Relaxed structures from a DFT study of these cases:
- an O vacancy with added N near the interface of amorphous HfO2 on amorphous In3GaZn2O8
- an O vacancy near the interface of amorphous HfO2 on amorphous In3GaZn2O8

They can include metastable forms and reference structures, such as a clean host or a free molecule. Learned potentials proposed many of the starting structures, and made any amorphous part.

A periodic cell (Ga10Hf40In30NO159Zn20, charge +5), relaxed in r2SCAN:
260
Lattice="11 0 0 0 11 0 0 0 26.6804" pbc="T T T"
O 4.382 5.751 0.338
In 1.749 9.269 0.255
O 5.087 0.002 0.528
Ga 0.876 4.083 0.735
O 3.491 8.277 0.768
In 9.666 1.829 0.924
O 10.578 5.414 0.939
Zn 5.052 1.865 1.033
O 0.447 7.806 1.169
O 7.01 5.316 1.444
Zn 6.96 7.421 1.374
O 7.473 9.625 1.469
O 8.902 7.337 1.621
In 9.66 9.393 1.804
O 0.608 2.631 1.92
O 0.756 10.223 1.946
In 1.925 0.969 1.996
O 1.976 5.025 2.038
In 4.873 9.52 1.98
In 3.682 6.51 2.099
Zn 7.247 0.416 2.156
Zn 5.888 4.071 2.337
In 8.91 5.265 2.297
O 3.589 2.196 2.414
Ga 0.777 6.452 2.415
O 9.28 0.417 2.479
O 6.372 2.225 2.53
O 9.151 3.206 2.733
O 5.432 7.613 2.75
O 3.192 10.465 3.032
Zn 3.025 3.807 3.318
O 2.176 7.284 3.391
O 4.624 5.005 3.472
O 5.872 10.683 3.548
O 10.584 5.86 3.695
In 1.609 9.23 3.687
Zn 4.412 0.952 3.77
Zn 7.793 2.344 3.87
In 10.998 3.472 3.913
O 10.329 9.094 3.944
O 0.79 1.361 4.232
O 7.989 5.635 4.227
In 10.073 0.172 4.483
In 5.957 6.495 4.461
In 9.348 7.364 4.694
O 8.115 0.648 4.943
O 1.897 3.849 4.947
O 7.359 8.032 5.028
In 6.729 9.926 5.304
O 3.812 1.672 5.465
O 7.078 3.029 5.571
O 9.827 3.673 5.626
Ga 8.078 4.605 5.807
O 1.843 9.207 5.769
O 4.067 6.971 6.012
In 1.726 1.599 6.083
In 2.665 5.321 6.223
O 6.253 5.335 6.213
Zn 5.305 3.451 6.391
O 4.79 9.834 6.377
O 10.805 0.186 6.517
Ga 3.382 8.615 6.542
O 9.957 7.903 6.667
Ga 4.377 0.575 6.861
In 7.716 1.444 6.881
Zn 0.278 9.289 6.923
O 7.474 10.422 7.239
O 8.775 5.33 7.403
Zn 5.589 6.685 7.372
O 5.678 1.709 7.507
O 3.908 4.218 7.468
O 1.081 5.673 7.52
In 10.585 4.135 7.573
O 2.768 0.508 7.748
Ga 8.828 7.11 7.821
O 0.933 2.477 7.878
O 9.115 2.4 8.051
O 7.125 7.716 8.189
O 2.933 8.266 8.351
In 10.56 0.836 8.486
Zn 1.759 6.774 8.92
O 0.44 9.817 8.902
In 6.906 9.694 9.062
O 5.108 6.474 9.221
Zn 2.2 2.188 9.321
In 2.677 10.068 9.352
Zn 5.496 1.376 9.482
In 4.493 4.487 9.503
In 8.16 3.243 9.735
O 10.117 4.309 9.749
O 4.912 10.491 9.675
O 7.348 1.219 9.786
O 9.136 7.074 9.758
O 4.066 2.526 9.87
O 6.668 4.586 10.045
O 8.791 9.824 10.06
In 7.032 6.665 10.164
Ga 10.396 8.942 10.206
O 2.828 5.771 10.298
O 10.399 1.182 10.513
O 0.585 7.413 10.483
O 2.301 0.595 10.648
Ga 10.383 5.941 10.571
In 4.14 7.373 10.786
O 6.143 8.567 10.86
O 1.64 3.034 11.099
In 8.548 0.538 11.346
O 3.173 9.06 11.422
Ga 5.049 10.051 11.566
In 10.669 3.009 11.713
O 8.576 2.774 11.787
Zn 0.837 0.385 11.871
In 3.599 1.899 11.91
In 2.119 4.805 12.048
O 10.955 9.595 11.964
O 4.036 3.951 12.148
O 5.439 0.822 12.226
O 10.844 5.178 12.173
O 7.975 6.266 12.348
O 5.207 6.624 12.474
In 1.435 8.204 12.625
N 8.209 7.392 12.767
O 8.062 10.577 13.103
O 10.779 1.392 13.22
Zn 8.094 3.872 13.226
Ga 4.973 4.991 13.274
O 2.184 6.4 13.395
O 2.541 0.907 13.462
O 5.111 9.708 13.463
O 10.623 7.473 13.735
In 9.669 9.32 13.73
O 1.225 3.846 13.86
O 6.398 4.059 13.869
Zn 5.618 7.886 13.861
O 7.771 7.623 13.991
Hf 6.243 0.356 14.253
Zn 3.322 10.286 14.347
Hf 0.087 5.601 14.372
O 9.399 4.4 14.457
O 2.25 8.683 14.555
Hf 1.281 2.081 14.651
Zn 9.698 0.835 14.923
O 4.265 5.227 14.983
O 5.196 1.908 15.123
O 10.85 10.214 15.21
Hf 3.064 6.92 15.357
O 7.9 0.461 15.473
O 4.881 7.862 15.613
O 10.623 2.261 15.8
Zn 8.283 6.623 15.778
Hf 5.772 3.899 15.853
O 1.49 5.774 15.916
O 5.455 10.569 15.943
O 2.714 10.884 16.14
O 2.508 2.5 16.172
O 10.031 5.947 16.194
O 7.526 2.871 16.377
O 6.805 5.525 16.429
Hf 9.37 3.814 16.507
Hf 1.196 9.602 16.704
Hf 4.194 1.154 16.812
O 7.652 8.05 16.91
O 2.352 7.874 17.176
Hf 5.758 8.898 17.161
Hf 7.772 1.033 17.413
O 4.598 3.42 17.396
O 10.688 8.235 17.446
O 0.151 4.134 17.632
Hf 0.622 6.406 17.73
O 9.41 10.747 17.716
Hf 2.041 3.347 17.924
O 5.875 1.246 18.2
O 9.264 2.174 18.225
O 8.64 4.723 18.161
Hf 7.014 5.991 18.427
O 5.274 7.378 18.398
Hf 8.958 8.844 18.382
O 4.406 9.906 18.427
O 7.128 10.034 18.447
O 1.187 10.63 18.432
O 3.312 1.819 18.623
O 2.191 5.194 18.742
O 0.898 2.141 19.125
Hf 10.469 0.59 19.256
O 5.984 4.753 19.413
Hf 3.608 8.17 19.439
Hf 5.193 2.94 19.451
Hf 10.061 3.725 19.491
O 10.667 5.883 19.531
O 8.283 7.213 19.482
O 1.504 7.713 19.715
O 9.978 9.489 20.017
Hf 5.865 10.689 20.015
Hf 2.465 0.677 20.1
O 6.837 2.336 20.41
O 4.493 1.043 20.684
O 9.802 1.981 20.711
O 8.67 4.54 20.715
Hf 1.542 5.79 20.686
O 3.638 6.573 20.676
O 2.686 9.72 20.732
O 5.032 9.028 20.855
O 0.605 0.19 21.007
O 4.296 3.667 21.148
O 0.489 4.003 21.052
Hf 9.284 6.378 21.173
Hf 0.682 9.072 21.202
O 7.3 10.617 21.341
O 2.289 1.919 21.719
Hf 7.471 3.414 21.926
O 0.118 6.993 21.877
Hf 0.305 2.143 22.107
O 8.003 7.636 22.081
Hf 4.435 5.481 22.236
O 6.449 5.165 22.396
O 2.282 5.634 22.561
Hf 3.894 9.124 22.615
Hf 4.143 2.139 22.664
Hf 8.208 9.544 22.664
O 1.962 8.566 22.826
O 10.222 9.399 22.801
O 4.213 0.021 23.106
O 8.926 5.437 23.087
O 6.2 2.325 23.214
O 8.893 2.639 23.244
O 4.821 7.374 23.268
O 4.062 4.04 23.633
O 0.612 0.676 23.728
O 0.453 3.252 23.818
Hf 7.293 6.587 23.807
Hf 1.377 6.864 23.854
O 7.308 8.65 24.273
O 8.629 10.938 24.259
Hf 9.746 4.215 24.53
O 3.233 1.822 24.564
Hf 7.531 1.717 24.677
Hf 10.523 10.246 24.694
O 6.147 0.197 24.934
O 10.962 5.904 24.929
O 3.737 9.19 24.863
O 5.78 5.802 24.994
O 2.831 6.3 25.075
Hf 4.146 0.108 25.262
Hf 1.199 1.896 25.272
O 0.608 8.496 25.257
O 8.078 3.508 25.492
O 8.43 6.268 25.526
Hf 3.892 4.324 25.602
Hf 4.514 7.384 25.594
Hf 7.316 9.888 26.065
O 10.878 0.56 26.211
O 10.633 3.138 26.199
O 9.324 9.149 26.228
O 2.212 3.504 26.292
Zn 6.82 4.723 26.293
O 5.341 3.179 26.375
Hf 10.073 7.119 26.362
O 2.419 0.318 26.534
O 6.054 8.31 26.554
O 7.938 0.963 26.666

A periodic cell (Ga10Hf40In30NO159Zn20, charge +4, net moment 1 μB), relaxed in r2SCAN:
260
Lattice="11 0 0 0 11 0 0 0 26.6804" pbc="T T T"
O 4.379 5.744 0.332
In 1.745 9.264 0.252
O 5.073 0.009 0.528
Ga 0.877 4.079 0.736
O 3.491 8.274 0.761
In 9.666 1.829 0.928
O 10.574 5.41 0.94
Zn 5.05 1.873 1.041
O 0.444 7.803 1.165
O 7.012 5.316 1.442
Zn 6.953 7.418 1.374
O 7.46 9.629 1.468
O 8.896 7.34 1.613
In 9.65 9.394 1.804
O 0.606 2.625 1.921
O 0.747 10.223 1.94
In 1.923 0.967 1.984
O 1.974 5.024 2.035
In 4.872 9.521 1.976
In 3.68 6.507 2.093
Zn 7.239 0.42 2.161
In 8.909 5.271 2.309
O 3.586 2.194 2.423
Zn 5.895 4.083 2.36
Ga 0.774 6.451 2.415
O 9.269 0.417 2.484
O 6.39 2.24 2.516
O 9.155 3.211 2.747
O 5.426 7.614 2.749
O 3.178 10.456 3.021
Zn 3.025 3.807 3.334
O 2.174 7.29 3.38
O 4.622 5.013 3.478
O 5.856 10.696 3.548
O 10.574 5.877 3.696
In 1.593 9.23 3.69
Zn 4.371 0.933 3.792
Zn 7.786 2.357 3.885
In 10.997 3.473 3.934
O 10.316 9.098 3.942
O 0.761 1.365 4.249
O 7.976 5.647 4.234
In 10.05 0.17 4.498
In 5.936 6.517 4.488
In 9.334 7.373 4.709
O 1.891 3.88 4.941
O 8.098 0.664 4.958
O 7.346 8.057 5.011
In 6.704 9.943 5.317
O 3.746 1.641 5.472
O 7.074 3.049 5.586
O 9.825 3.689 5.643
Ga 8.082 4.623 5.82
O 1.825 9.203 5.772
O 4.065 6.975 6.027
In 1.676 1.547 6.121
In 2.654 5.324 6.249
O 6.259 5.362 6.233
Zn 5.323 3.493 6.442
O 4.765 9.841 6.374
O 10.783 0.178 6.536
Ga 3.365 8.615 6.559
O 9.925 7.921 6.672
Ga 4.347 0.578 6.877
In 7.694 1.46 6.906
Zn 0.272 9.278 6.949
O 7.438 10.437 7.25
O 8.779 5.35 7.41
Zn 5.578 6.672 7.432
O 5.649 1.724 7.502
O 3.919 4.255 7.494
O 1.068 5.679 7.534
In 10.573 4.143 7.61
O 2.738 0.484 7.757
Ga 8.81 7.126 7.849
O 0.901 2.465 7.901
O 9.105 2.409 8.067
O 7.108 7.713 8.231
O 2.894 8.265 8.357
In 10.507 0.808 8.522
O 0.413 9.803 8.921
Zn 1.718 6.773 8.961
In 6.883 9.692 9.076
O 5.1 6.497 9.277
Zn 2.151 2.196 9.356
In 2.651 10.064 9.374
Zn 5.472 1.392 9.492
In 4.489 4.497 9.551
O 4.878 10.512 9.663
O 7.321 1.267 9.797
In 8.162 3.269 9.763
O 10.092 4.364 9.781
O 9.168 7.166 9.752
O 4.026 2.527 9.864
O 6.652 4.596 10.001
O 8.793 9.911 10.012
Ga 10.344 8.918 10.218
O 2.811 5.772 10.306
In 7.017 6.684 10.285
O 10.374 1.216 10.538
O 0.584 7.414 10.54
O 2.258 0.595 10.663
Ga 10.325 5.98 10.655
In 4.104 7.379 10.825
O 6.122 8.619 10.864
O 1.628 3.04 11.131
In 8.515 0.582 11.358
O 3.157 9.081 11.445
Ga 5.031 10.065 11.566
O 8.57 2.845 11.819
In 10.659 3.025 11.765
Zn 0.784 0.366 11.87
In 3.576 1.909 11.914
O 10.9 9.578 11.981
O 4.047 3.967 12.125
In 2.121 4.821 12.066
O 5.421 0.83 12.215
O 10.897 5.189 12.213
O 8.134 6.193 12.166
O 5.256 6.625 12.435
N 8.307 7.423 12.649
In 1.424 8.229 12.674
Zn 8.126 4.209 13.102
O 8.042 10.595 13.096
O 10.799 1.397 13.235
Ga 4.994 5.006 13.254
O 2.278 6.437 13.395
O 2.565 0.91 13.482
O 5.124 9.705 13.465
In 9.586 9.22 13.722
O 6.427 4.06 13.818
O 10.727 7.473 13.839
Zn 5.77 7.893 13.827
O 1.267 3.843 13.889
O 7.786 7.574 13.955
Hf 6.253 0.349 14.234
Hf 0.118 5.591 14.411
Zn 3.361 10.287 14.363
O 9.432 4.398 14.462
O 2.257 8.708 14.615
Hf 1.3 2.069 14.666
Zn 9.706 0.799 14.899
O 4.299 5.223 14.975
O 5.211 1.91 15.092
O 10.814 10.158 15.183
Hf 3.113 6.92 15.353
O 7.905 0.409 15.477
O 4.924 7.862 15.57
Zn 8.321 6.639 15.677
O 10.626 2.233 15.805
Hf 5.821 3.883 15.798
O 1.534 5.776 15.94
O 5.443 10.577 15.94
O 2.695 10.934 16.135
O 2.531 2.536 16.177
O 10.048 5.933 16.227
O 7.548 2.832 16.364
O 6.884 5.487 16.38
Hf 9.372 3.798 16.49
Hf 1.206 9.589 16.651
Hf 4.214 1.181 16.795
O 7.657 8.001 16.916
Hf 5.768 8.884 17.135
O 2.393 7.881 17.2
Hf 7.785 1.004 17.402
O 4.675 3.385 17.362
O 10.71 8.228 17.436
O 0.151 4.113 17.635
Hf 0.632 6.402 17.729
O 9.423 10.719 17.706
Hf 2.032 3.341 17.929
O 5.893 1.225 18.208
O 9.274 2.138 18.233
O 8.641 4.678 18.173
Hf 7.042 5.982 18.372
O 5.268 7.362 18.362
Hf 8.97 8.821 18.36
O 4.414 9.888 18.421
O 7.139 10.009 18.429
O 1.196 10.614 18.412
O 3.331 1.837 18.619
O 2.2 5.181 18.749
O 0.908 2.116 19.125
Hf 10.482 0.563 19.241
Hf 5.22 2.945 19.428
O 5.989 4.767 19.377
Hf 3.597 8.15 19.392
Hf 10.056 3.698 19.486
O 10.669 5.863 19.53
O 8.292 7.191 19.469
O 1.491 7.694 19.707
O 9.98 9.466 20.01
Hf 5.863 10.663 19.99
Hf 2.477 0.658 20.069
O 6.85 2.357 20.413
O 4.505 1.024 20.673
O 9.816 1.955 20.713
O 8.689 4.522 20.73
Hf 1.538 5.775 20.681
O 3.631 6.569 20.667
O 2.692 9.698 20.71
O 5.037 9.007 20.839
O 0.622 0.17 20.996
O 0.502 3.983 21.045
O 4.312 3.66 21.134
Hf 9.284 6.368 21.159
Hf 0.687 9.058 21.187
O 7.302 10.607 21.322
O 2.303 1.9 21.698
Hf 7.468 3.42 21.935
O 0.114 6.98 21.878
Hf 0.323 2.126 22.089
O 8.007 7.632 22.074
Hf 4.432 5.473 22.216
O 6.445 5.17 22.39
Hf 4.149 2.126 22.645
O 2.282 5.627 22.558
Hf 3.899 9.113 22.587
Hf 8.21 9.541 22.65
O 1.964 8.557 22.815
O 10.224 9.396 22.795
O 4.219 0.007 23.096
O 8.917 5.43 23.091
O 6.198 2.319 23.217
O 8.883 2.634 23.253
O 4.82 7.367 23.263
O 4.06 4.033 23.619
O 0.619 0.665 23.722
O 0.448 3.239 23.808
Hf 7.29 6.587 23.801
Hf 1.374 6.86 23.845
O 7.307 8.651 24.263
O 8.626 10.934 24.253
O 3.229 1.812 24.549
Hf 9.745 4.205 24.524
Hf 7.528 1.716 24.679
Hf 10.52 10.243 24.685
O 6.146 0.191 24.935
O 10.959 5.899 24.925
O 3.734 9.185 24.857
O 5.778 5.796 24.991
O 2.828 6.295 25.07
Hf 4.143 0.102 25.253
Hf 1.198 1.891 25.264
O 0.604 8.493 25.251
O 8.08 3.507 25.498
O 8.423 6.277 25.524
Hf 3.894 4.317 25.588
Hf 4.51 7.381 25.585
Hf 7.317 9.883 26.059
O 10.872 0.561 26.203
O 10.635 3.136 26.198
O 9.323 9.148 26.227
O 2.213 3.499 26.287
Zn 6.815 4.719 26.294
O 5.339 3.166 26.358
Hf 10.069 7.115 26.359
O 2.413 0.314 26.526
O 6.054 8.305 26.546
O 7.94 0.959 26.664

A periodic cell (Ga10Hf40In30NO159Zn20, charge +5), relaxed in r2SCAN:
260
Lattice="11 0 0 0 11 0 0 0 26.6804" pbc="T T T"
O 4.383 5.752 0.33
In 1.752 9.28 0.253
O 5.089 0.021 0.533
Ga 0.877 4.097 0.733
O 3.495 8.283 0.762
In 9.666 1.839 0.931
O 10.581 5.426 0.932
Zn 5.071 1.891 1.039
O 0.448 7.817 1.167
O 7.012 5.32 1.448
Zn 6.963 7.431 1.378
O 7.471 9.632 1.468
O 8.904 7.346 1.621
In 9.663 9.402 1.806
O 0.618 2.64 1.916
O 0.762 10.231 1.946
In 1.934 0.976 1.993
O 1.982 5.032 2.037
In 4.883 9.526 1.976
In 3.697 6.513 2.097
Zn 7.252 0.425 2.155
In 8.919 5.268 2.295
O 3.6 2.206 2.41
Zn 5.922 4.084 2.391
Ga 0.788 6.464 2.41
O 9.281 0.421 2.487
O 6.383 2.236 2.551
O 9.159 3.208 2.734
O 5.439 7.62 2.755
O 3.202 10.469 3.026
Zn 3.039 3.815 3.318
O 2.19 7.295 3.378
O 4.634 5.018 3.488
O 5.886 10.692 3.545
O 10.594 5.866 3.684
In 1.62 9.236 3.687
Zn 4.423 0.957 3.762
Zn 7.817 2.335 3.892
In 0.028 3.477 3.899
O 10.341 9.094 3.943
O 0.793 1.357 4.221
O 7.998 5.631 4.226
In 10.084 0.164 4.493
In 5.962 6.51 4.484
In 9.358 7.362 4.685
O 1.924 3.855 4.948
O 8.137 0.647 4.97
O 7.376 8.038 5.022
In 6.75 9.932 5.298
O 3.797 1.635 5.459
O 7.123 3.018 5.605
O 9.864 3.689 5.604
Ga 8.112 4.602 5.808
O 1.869 9.181 5.771
O 4.126 6.949 6.017
In 1.733 1.54 6.073
In 2.734 5.287 6.239
O 6.298 5.333 6.221
Zn 5.367 3.457 6.443
O 4.818 9.814 6.367
O 10.854 0.149 6.523
Ga 3.418 8.588 6.525
O 9.979 7.86 6.657
Ga 4.388 0.55 6.847
In 7.743 1.425 6.932
Zn 0.299 9.242 6.931
O 7.499 10.394 7.242
O 8.805 5.284 7.428
Zn 5.639 6.635 7.427
O 5.687 1.682 7.486
In 10.66 4.119 7.527
O 3.988 4.24 7.522
O 1.148 5.668 7.526
O 2.788 0.464 7.747
Ga 8.873 7.065 7.833
O 0.985 2.449 7.856
O 9.206 2.374 8.028
O 7.186 7.662 8.248
O 2.989 8.24 8.337
In 10.619 0.803 8.503
Zn 1.85 6.746 8.933
O 0.415 9.741 8.928
In 6.914 9.643 9.042
Zn 2.232 2.152 9.303
O 5.197 6.437 9.274
In 2.691 10.03 9.335
Zn 5.523 1.366 9.473
In 4.574 4.461 9.588
O 7.383 1.33 9.703
In 8.28 3.315 9.69
O 10.237 4.299 9.666
O 4.947 10.48 9.673
O 9.272 7.087 9.755
O 4.083 2.496 9.865
O 6.769 4.603 10.137
O 8.761 9.83 10.091
Ga 10.334 8.868 10.225
O 2.895 5.777 10.339
In 7.124 6.678 10.303
O 10.452 1.119 10.541
Ga 10.529 5.87 10.523
O 0.675 7.389 10.534
O 2.255 0.532 10.632
In 4.241 7.369 10.806
O 6.196 8.581 10.862
O 1.713 2.986 11.098
In 8.524 0.616 11.272
O 3.208 9.038 11.372
Ga 5.086 10.065 11.563
O 8.687 2.816 11.734
In 10.778 2.881 11.839
Zn 0.815 0.237 11.899
In 3.552 1.878 11.899
O 4.114 3.961 12.111
In 2.184 4.762 12.052
O 10.979 5.045 12.124
O 10.834 9.441 12.069
O 5.407 0.853 12.199
O 8.439 6.131 12.262
O 5.323 6.665 12.492
In 1.525 8.232 12.492
N 9.064 7.162 12.609
Zn 8.153 3.951 13.135
O 7.938 10.824 13.053
Ga 5.051 5.023 13.235
O 10.79 1.25 13.281
O 2.549 0.791 13.408
O 1.952 6.369 13.419
O 10.038 6.997 13.444
O 5.124 9.7 13.43
O 6.478 4.102 13.84
In 9.307 9.368 13.755
O 1.261 3.598 13.856
Zn 5.904 7.944 13.914
Hf 6.165 0.384 14.218
O 7.796 8.043 14.3
O 9.529 4.094 14.431
Hf 0.179 5.274 14.358
O 2.234 8.661 14.424
Zn 3.376 10.223 14.414
Hf 1.32 1.786 14.78
Zn 9.606 0.815 14.933
O 4.26 5.242 14.911
O 5.163 1.96 15.085
O 10.676 10.06 15.179
Hf 3.017 6.925 15.307
O 7.8 0.348 15.517
O 4.806 7.882 15.578
Zn 8.296 6.804 15.691
Hf 5.78 3.94 15.808
O 10.637 2.11 15.89
O 1.524 5.641 15.91
O 5.2 10.587 15.881
O 2.414 0.064 16.022
O 10.023 5.92 16.058
O 2.521 2.615 16.151
O 6.883 5.518 16.343
O 7.497 2.828 16.355
Hf 9.322 3.755 16.503
Hf 1.017 9.616 16.726
Hf 4.132 1.245 16.779
O 2.151 7.892 17.023
O 7.533 7.95 17.113
Hf 5.665 8.903 17.139
O 4.625 3.413 17.349
Hf 7.728 1.02 17.428
O 10.558 8.209 17.469
O 0.097 4.137 17.605
Hf 0.532 6.377 17.647
O 9.387 10.744 17.737
Hf 1.99 3.394 17.905
O 8.644 4.76 18.128
O 5.816 1.258 18.171
O 9.212 2.191 18.237
Hf 7.041 6.038 18.35
O 5.163 7.401 18.361
O 4.337 9.922 18.421
O 7.068 10.078 18.424
Hf 8.876 8.861 18.453
O 1.125 10.626 18.454
O 3.267 1.876 18.608
O 2.14 5.233 18.709
O 0.851 2.167 19.113
Hf 10.427 0.617 19.274
O 5.963 4.791 19.311
Hf 5.183 2.991 19.419
Hf 10.038 3.748 19.491
O 10.655 5.911 19.507
O 8.252 7.208 19.536
Hf 3.611 8.21 19.502
O 1.518 7.777 19.74
Hf 5.824 10.729 20.009
Hf 2.431 0.721 20.097
O 9.93 9.515 20.063
O 6.812 2.355 20.385
O 4.456 1.072 20.673
O 9.766 2.015 20.723
O 8.644 4.556 20.7
Hf 1.524 5.833 20.662
O 3.628 6.567 20.669
O 2.671 9.786 20.775
O 5.011 9.051 20.866
O 0.575 0.231 21.012
O 0.462 4.038 21.044
O 4.308 3.697 21.135
Hf 9.273 6.387 21.183
Hf 0.67 9.108 21.214
O 7.272 10.623 21.319
O 2.267 1.961 21.713
Hf 7.457 3.423 21.916
O 0.108 7.021 21.865
Hf 0.28 2.178 22.113
O 8.007 7.657 22.099
Hf 4.425 5.503 22.237
O 6.442 5.182 22.386
O 2.263 5.653 22.545
Hf 3.874 9.162 22.643
Hf 4.129 2.166 22.653
Hf 8.197 9.57 22.661
O 1.948 8.589 22.838
O 10.211 9.419 22.815
O 4.21 0.057 23.112
O 8.915 5.446 23.086
O 6.189 2.341 23.206
O 8.877 2.66 23.25
O 4.805 7.4 23.268
O 4.044 4.059 23.622
O 0.596 0.701 23.729
O 0.44 3.278 23.822
Hf 7.289 6.604 23.809
Hf 1.368 6.874 23.847
O 7.298 8.674 24.271
O 8.617 10.961 24.26
Hf 9.732 4.235 24.54
O 3.22 1.849 24.56
Hf 7.515 1.742 24.684
Hf 10.512 10.264 24.701
O 6.142 0.215 24.936
O 10.954 5.921 24.926
O 3.737 9.221 24.869
O 5.77 5.814 24.985
O 2.825 6.316 25.067
Hf 4.143 0.143 25.27
Hf 1.189 1.914 25.272
O 0.601 8.514 25.26
O 8.069 3.527 25.504
O 8.426 6.284 25.523
Hf 3.89 4.328 25.593
Hf 4.506 7.398 25.591
Hf 7.309 9.902 26.065
O 10.875 0.575 26.218
O 10.626 3.151 26.202
O 9.317 9.164 26.228
O 5.343 3.163 26.334
O 2.207 3.522 26.287
Zn 6.8 4.736 26.299
Hf 10.072 7.136 26.361
O 2.417 0.337 26.534
O 6.053 8.316 26.553
O 7.931 0.979 26.674
